rSCAN gives HfIn₃Ir₃Mg₃Zr₂ (Imm2) (remark: doubtful: it includes the strain energy of another functional's geometry) an E_mix (ref. MgZrIrIn and MgHfIrIn, both F4̄3m) of -0.439 meV/atom.